Calculated properties

Calculations on Pb2Zn3S3Te2 (space group R3m) with LDA (remark: doubtful: it includes the strain energy of another functional's geometry) yield an E_f of -0.4 eV per atom.

Calculations on TaRbF3 (space group Pm-3m) with r²SCAN (remark: doubtful: the cells may be in different spin or electronic states, so their differences needn't come from the stated change) yield an E_f of -2.0 eV per atom.

Calculations on In2SrO4 (space group Fd-3m) with r²SCAN yield an E_f of -2.2 eV per atom.

Calculations on ZrSiO4 (space group F-43m) with r²SCAN yield an E_f of -3.2 eV per atom. Experimentally, ZrSiO4 (phase not stated) has a formation enthalpy of -2033.4 kJ/mol (298 K).

Calculations on Pb3CdTeS3 (space group Pmmm) with r²SCAN yield an E_f of -0.6 eV per atom.

With rVV10, we obtain for ordered Hf0.25Zr0.75Au2 (space group Immm) (remark: doubtful: it includes the strain energy of another functional's geometry) an E_f of -0.6 eV per atom.

With SCAN, we obtain for ordered Ga0.5Al0.5P (space group C2/m) (remark: doubtful: it includes the strain energy of another functional's geometry) an E_f of -0.4 eV per atom.

With r²SCAN, we obtain for HfY2P3 (space group P-3m1) an E_f of -1.7 eV per atom.

With PET-OMat-S (machine-learned potential), we obtain for Sc4BiSb3Se4 (space group I4mm) an E_f of -1.1 eV per atom.

With GGA-PBEsol, we obtain for AlCuCsF6 (space group C2) an E_f of -2.7 eV per atom.

With r²SCAN, we obtain for MgAg2GeTe4 (space group I-42m) an E_f of -0.3 eV per atom.

Calculations on AlNO4 (space group P21) with r²SCAN yield an E_f of -1.1 eV per atom.

Calculations on Sn3Cu2 (space group P-3m1) with r2SCAN-L yield an E_f of 0.2 eV per atom.

Calculations on Pt2TiSe3Te3 (space group P3m1) with rev-vdW-DF2 yield an E_f of -0.5 eV per atom.

Calculations on Ru3Ti3GeSi2 (space group P-62m) with optB86b-vdW yield an E_f of -0.7 eV per atom.

Calculations on SnCu (space group P2/m) with GGA-PBEsol yield an E_f of 0.1 eV per atom.

Calculations on Tl2NiBr5 (space group I4mm) with HSE06 yield an E_f of -0.8 eV per atom.

With LDA, we obtain for ordered Cs0.5K0.5HBr2 (space group I422) an E_f of -1.3 eV per atom.

With r²SCAN, we obtain for MoZnN2 (space group P63mc) an E_f of -0.4 eV per atom.

With r²SCAN, we obtain for In3ScBN5 (space group R3m) an E_f of -0.3 eV per atom.

Calculations on Rh2BaP2 (space group I4/mmm) with r²SCAN yield an E_f of -1.1 eV per atom.

With HSE06, we obtain for SrPbBa2O4 (space group P4/mmm) an E_f of -2.2 eV per atom.

With LDA, we obtain for CdCuAgSiTe4 (space group I-4) an E_f of -0.1 eV per atom.

Calculations on HfSSe (space group Pmn21) with rVV10 yield an E_f of -1.5 eV per atom.